Computed values

Pt(111) (clean surface), MoCl5 adsorbed on a full inhibitor layer of pyridine (bound by pyridine → C5H4N* + ½ H2; 4.2 per nm²), 1.67 nm² cell, gas at 10 Pa by transition-state theory on r2SCAN+rVV10 (remark: not checked against measurements; each molecule is taken to wait as the bound ion; the adsorbed precursor is ionized, so this holds only at about one per cell; with estimated vibrations) → log10 θ_mol,eq (fractional, non-reactive) at 400 °C 0.0
clean TiN(100) surface, inhibitor layer of p-toluidine (bound by toluidine → C7H8N* + ½ H2), 1.78 nm² cell by optB88-vdW//r2SCAN+rVV10 (remark: r2SCAN+rVV10 missed its lab check on layers' densities and losses) → coverage at saturation, defined by site exhaustion or by further molecules gaining over 0.8 eV less than the first 5.6 molecules per nm²
aminated monoclinic HfO2(001), with 3.8 bridging NH2 and 3.8 bridging OH per nm², reaction MoO2Cl2 → MoO2Cl(H)* + Cl* (addition of the surface's O-H to its oxo ligand, with what it took from the surface in brackets, in which further bonds part too), 1.06 nm² cell by ωB97M-V//r2SCAN+rVV10 (remark: r2SCAN+rVV10 missed its lab check on barriers; a lower path may exist; the saddle may be that of another motion; the slab has a lower form) → activation energy from the adsorbed state 1.33 eV, TS energy relative to separated reactants -0.67 eV
bare tetragonal W2N(001), of the β-Mo2N type, reaction HfCl4 → HfCl3* + Cl*, 1.46 nm² cell, gas at 10 Pa by transition-state theory on r2SCAN+rVV10 (remark: this method missed its lab check on sticking probabilities; a structure isn't fully relaxed; the slab has a lower form) → lg(k_rev/s⁻¹), T = 250 °C 11.5
AlN(0001), with NH2 on three in four of the top Al atoms and NH3 on the rest, carrying the product of N-H* + Ru(acac)3 → N-Ru(acac)2* + Hacac, reaction Ru(acac)2* + H2 → RuH(acac)* + Hacac, 1.00 nm² cell by r2SCAN+rVV10 (remark: the polar slab has an unscreened field; the precursor's own reaction is doubtful) → Ru–H bond length of the newly formed bond in the product 1.56 angstrom
bare cubic TaN(100), distorted, reaction Si(nPr)(OMe)3 → C6H15O3Si* + H* (by C-H scission, with the H going to the surface's N; Si(nPr)(OMe)3 = trimethoxy(propyl)silane), 1.54 nm² cell by RPBE//r2SCAN+rVV10 (remark: r2SCAN+rVV10 missed its lab check on barriers; a structure isn't fully relaxed; its electronic state is in doubt; the ideal slab's distortion is peculiar to this cell) → activation energy from the adsorbed state 2.03 eV, TS energy relative to separated reactants 1.50 eV
Cu2O(100) with 5.6 bridging OH per nm² (a model of copper's native oxide), carrying the product of O-H* + MoOCl4 → O-MoOCl3* + HCl, H2 adsorbed, 1.43 nm² cell by r2SCAN+rVV10 (remark: not checked against measurements; the precursor's own reaction is doubtful) → molecular ΔE_ads (negative for binding) -0.10 eV
W(110) (clean surface), bis(ethylcyclopentadienyl)ruthenium adsorbed on a full inhibitor layer of butanethiol (bound by BuSH → C4H9S* + ½ H2; 6.1 per nm²), 1.48 nm² cell, gas at 10 Pa by transition-state theory on rev-vdW-DF2//r2SCAN+rVV10 (remark: not checked against measurements; with estimated vibrations) → log10 θ_mol,eq (fractional, non-reactive) at 250 °C -11.3
bare Cu(110), reaction [C5H14NSi]* + HfCl4 → Cl* + [C5H14NSi]HfCl3* at a full inhibitor layer of (dimethylamino)trimethylsilane (bound by SiMe3(NMe2) → SiC5H14N* + ½ H2; 1.9 per nm²), 1.08 nm² cell, gas at 10 Pa by transition-state theory on r2SCAN+rVV10 (remark: not checked against measurements; from a constrained structure, not a true saddle; the product can fall back, so it assumes a further step that takes 1 s; the top may be a constrained point on the way into the layer; with estimated vibrations) → log10 of the net rate per site in s⁻¹ at 150 °C, for this reaction in the absence of competing ones -1.1, log10 of the net rate per site in s⁻¹ at 250 °C, for this reaction in the absence of competing ones -2.9, log10 of the net rate per site in s⁻¹ at 350 °C, for this reaction in the absence of competing ones -4.4
wurtzite CoO(0001) with 5.7 bridging OH per nm² (a model of cobalt's native oxide), reaction O-H* + Ru(tmm)(CO)3 → O-Ru(CO)3(tmm·H)* (Ru(tmm)(CO)3 = tricarbonyl(trimethylenemethane)ruthenium) at a full inhibitor layer of butylphosphonic acid (bound by BuPO3H2 → PC4H10O3* + H*; 2.8 per nm²), 1.40 nm² cell, gas at 10 Pa by transition-state theory on optB88-vdW//r2SCAN+rVV10 (remark: not checked against measurements; a higher saddle may lie on the way; a product has no bond to the surface, and might desorb; a surface atom is drawn up, over an unknown barrier; an unconfirmed saddle; other bonds change too; the true top may be higher; this method nearly closes the oxide's gap; with estimated vibrations) → lg(k_rev/s⁻¹), T = 250 °C 6.3
Si(100)-(2×1), with one H on each dimer atom, carrying the product of Ru(chd)(CO)3 → Ru(chd)(CO)2* + CO, reaction RuH(chd)(CO)2* + H2 → RuH(chd)(CO)(H2)* + CO, 1.18 nm² cell, gas at 10 Pa by transition-state theory on r2SCAN+rVV10 (remark: not checked against measurements; an unconfirmed saddle; other bonds change too; the saddle may be that of another motion; with estimated vibrations) → log10 of the net rate per site in s⁻¹ at 150 °C, for this reaction in the absence of competing ones -19.7, log10 of the net rate per site in s⁻¹ at 250 °C, for this reaction in the absence of competing ones -15.5, log10 of the net rate per site in s⁻¹ at 350 °C, for this reaction in the absence of competing ones -12.6, log10 of the net rate per site in s⁻¹ at 450 °C, for this reaction in the absence of competing ones -10.5
amorphous Si3N4 with 4.3 NH2 and 4.3 NH per nm², reaction C8H18O3P* + H2O → OctPO3H2 + OH* at a full inhibitor layer of octylphosphonic acid (bound by OctPO3H2 + NH2* → PC8H18O3* + NH3; 4.3 per nm²), 1.16 nm² cell, gas at 10 Pa by transition-state theory on optB88-vdW//r2SCAN+rVV10 (remark: r2SCAN+rVV10 missed its lab check on layers' densities and losses; its edge-sharing tetrahedra may be unusually reactive; one patch of a glass that a learned potential made; the slab has a lower form) → Arrhenius activation energy at 250 °C, relative to the adsorbed state 1.03 eV, log10 of the rate constant from the adsorbed state in s⁻¹ at 250 °C 3.4, lg(k_rev/s⁻¹), T = 250 °C 3.9, Arrhenius-form activation energy for release of the gaseous product from the surface at 250 °C 2.30 eV, decadic logarithm of the rate constant for release of the gaseous product from the surface in s⁻¹ at 250 °C -0.2, lg of the reactive collision probability at the surface at 250 °C -17.3